{"formula": "tetragonal SnSiS4", "sg": "I-4, #82", "xc": "DFT (PBEsol)", "highest zone-center phonon frequency of the computed cell [cm^-1]": 540.4, "SiS2–SnS2 mixing energy (I-42d endmembers as reference) [meV atom⁻¹]": -18.64}
{"formula": "tetragonal MoMnFeAl intermetallic", "sg": "P4mm, #99", "case": "ε_biax = +1.2% in the (100) plane", "xc": "HSEsol", "calculated VBM–CBM gap [eV]": 0.00}
{"formula": "cubic SiF4 (tetrafluorosilane)", "sg": "I-43m, #217", "case": "at a pressure of 4 GPa", "xc": "HSE06+D3", "remark": "without LO-TO splitting", "top zone-centre optical mode [cm^-1]": 989}
{"formula": "SrCaCd2Sn2", "sg": "P3m1", "xc": "PET-OMAD-S (machine-learned potential)", "remark": "without LO-TO splitting", "top zone-centre optical mode [cm^-1]": 174}
{"formula": "orthorhombic lead copper sulfide (Pb2CuS3)", "sg": "Immm, #71", "xc": "HSE12", "lowest optical-branch frequency at the BZ center (negative for an imaginary mode) [cm^-1]": -41.92}
{"formula": "Mg3AuZn2", "sg": "P4/mmm", "xc": "WC", "ρ0λ along c [10⁻¹⁶ Ω m²]": 10.14}
{"formula": "Ta2W5", "sg": "I4/mmm", "xc": "DFT (r2SCAN)", "volumetric mass density [g/cc]": 18.49, "mean nearest-neighbour (NN) spacing [Å]": 2.759, "unit cell dimension a [Å]": 3.192, "lattice constant c [Å]": 22.58, "avg. 1NN shell distance (W site) [Å]": 2.908}
{"formula": "tetragonal Ag2ScSn intermetallic", "sg": "P4/mmm, #123", "xc": "PET-OMat-S (machine-learned potential)", "formation energy [eV/atom]": -0.30}